First-principles data

r2SCAN gives the (0 1 0) surface plane of NaSrBO<sub>3</sub> (sodium strontium orthoborate) (P2<sub>1</sub>/c) (Na-terminated, with O beneath, from the bulk band edges) an IP of 4.33 eV. r2SCAN gives the (0 1 0) BaGa<sub>2</sub>S<sub>6</sub>Si surface (P1) (S-terminated, with Ga beneath, from the bulk band edges) an IP of 7.30 eV.